amorphous SiO2 surface carrying 4.1 × 10¹⁴ OH/cm², band of the Si-O stretch of OH bonded to Si (mixed with the motion of the slab's own bonds; the lower in wavenumber of 2 such; 2 modes per cell) at the reacting site before the step O-H* + O-HfBr3* → (O)2HfBr2* + HBr (earlier: HfBr4 binds at O-H and loses Br as HBr), 1.5 nm² per periodic cell by r²SCAN+rVV10 (remark: such values missed their lab check in r2SCAN+rVV10; one small patch, and a learned potential made the glass) → harmonic wavenumber of the band's lowest mode 971 cm-1, harmonic wavenumber of the band's highest mode 1002 cm-1, harmonic wavenumber (as seen by a field normal to the surface) 984 cm-1, harmonic wavenumber (as seen by a field parallel to the surface) 971 cm-1